Calculations on tetragonal La5TlTe4 in I4/m with r2SCAN+rVV10 yield an absorption of a small sphere in water (400 to 700 nm) of 20 μm²/μm³ and an absorption of a small sphere in water (700 to 1350 nm) of 11 μm²/μm³.

With r2SCAN meta-GGA, we obtain for hexagonal Sn6Au3Ba2 in P-62m an absorption of a small sphere in water (400 to 700 nm) of 13 μm²/μm³ and an absorption of a small sphere in water (700 to 1350 nm) of 4.4 μm²/μm³.